First-principles data

[RPBE//rev-vdW-DF2] CH3CH2O adsorbed on Rh(111) precovered with 1.3 hfac per nm², 1.57 nm² cell, hfac: hexafluoroacetylacetonate (remark: the same calculation in rev-vdW-DF2 missed its lab check on clean surfaces): formation energy (against CH4(g), H2O(g) and H2(g)) = 2.19 eV
[r2SCAN+rVV10] amorphous form of ZrF4, top Zr atom (originally bonded to 6 F) carrying 4 I (the surface has 4 F fewer), 1.39 nm^2 surface supercell (remark: one site of one small amorphous model): Bader charge of the Zr atom = 2.23 e, total Bader charge of the ligands = -1.89 e, outward displacement of the Zr atom = 1.46 Å, length of the Zr atom's shortest bond to the surface = 2.14 Å, number of the Zr atom's remaining bonds to the surface = 2